Calculations on the initial uptake of tricarbonyl(trimethylenemethane)ruthenium after the inhibitor trimethoxy(propyl)silane (100 Pa; a layer with a one-molecule gap in each cell wherever it stays) on Mo native oxide (a-MoO3 model, OH density 4.1 nm⁻²) versus a-SiO2 (OH density 4.1 nm⁻²) (partial pressure of the precursor: 10 Pa) with transition-state theory on HSE06-D3(BJ)//r2SCAN+rVV10 (no better than guessing on published processes) (remark: r2SCAN+rVV10 missed its lab check on sticking probabilities; first steps on ideal surfaces, not a film's selectivity; one patch of a glass that a learned potential made; the reference surface relaxed to a lower form; the slab has a lower form; this approach missed its lab check on selectivity; uptake on oxidised Mo is rough) yield an orders of magnitude in uptake-rate ratio, oxidized Mo over SiO2, at 150 °C of 2.9.